Calculations on InCd3 (space group Pm-3m) (biaxially strained by +2.4% in the (001) plane) with GGA-PBEsol yield a density of states within about 0.2 eV of the Fermi level of 0.356 states/eV per atom, a mean Fermi velocity of 13.55 10⁵ m/s and a mean in-plane stress, positive in tension of 1.975 GPa.
Calculations on Al3Pt5 (space group Cmmm) with HSE06 hybrid DFT yield a density of states within about 0.2 eV of the Fermi level of 0.249 states/eV per atom.
Calculations on Ni3Y2 (space group Cmce) (fixed Sc2Ni3 cell) with r2SCAN meta-GGA yield a density of states within about 0.2 eV of the Fermi level of 0.525 states/eV per atom, a shear modulus (Hill average) of 43.45 GPa, a Young's modulus (Hill average) of 120.8 GPa, a Poisson's ratio (Hill average) of 0.391, a longitudinal speed of sound in a polycrystal of 5.546 km/s and a transverse speed of sound in a polycrystal of 2.350 km/s.
Calculations on Ni2CoSi2 (space group I4/mmm) with WC yield a density of states within about 0.2 eV of the Fermi level of 0.765 states/eV per atom, a spin polarisation near the Fermi level of -11.98 % and a largest spin moment on one atom of 0.909 μB.
Calculations on Ba2PtNiO6 (space group R-3m) (on the lattice of Sr2PtNiO6) with GGA-PBEsol yield a density of states within about 0.2 eV of the Fermi level of 0.824 states/eV per atom, a spin polarisation near the Fermi level of -27.81 % and a largest spin moment on one atom of 0.828 μB.
Calculations on InCuPdZr (space group F-43m) with r2SCAN meta-GGA yield a density of states within about 0.2 eV of the Fermi level of 0.363 states/eV per atom and a mean Fermi velocity of 5.047 10⁵ m/s.
Calculations on AlPdMg2 (space group P4/mmm) (under uniaxial strain of -2.4% in the [100] direction) with r2SCAN meta-GGA yield a density of states within about 0.2 eV of the Fermi level of 0.319 states/eV per atom, a mean Fermi velocity of 9.538 10⁵ m/s, an energy relative to the unstrained cell of 0.927 meV/atom and a uniaxial stress, positive in tension of -0.624 GPa.
Calculations on Y5CSe4 (space group I4/m) with GGA-PBEsol yield a density of states within about 0.2 eV of the Fermi level of 0.432 states/eV per atom.
Calculations on Ni7Mg (space group Fm-3m) (+1% biaxial strain in the (001) plane) with WC yield a density of states within about 0.2 eV of the Fermi level of 1.243 states/eV per atom, a spin polarisation near the Fermi level of -65.44 % and a largest spin moment on one atom of 0.516 μB.
With PBEsol+SOC, we obtain for GaCo3 (space group Pm-3m) (biaxially strained by +1% in the (001) plane) a density of states within about 0.2 eV of the Fermi level of 1.601 states/eV per atom, a largest spin moment on one atom of 1.400 μB and a largest orbital moment on one atom, in size of 0.106 μB.
With LDA (VWN), we obtain for Cu2AuSn (space group P4/mmm) a density of states within about 0.2 eV of the Fermi level of 0.305 states/eV per atom.
Calculations on Ba2AgCd4Al3 (space group P-4m2) (on the lattice of Ba2AgIn4Al3) with DFT-LDA (remark: doubtful) yield a density of states within about 0.2 eV of the Fermi level of 0.651 states/eV per atom.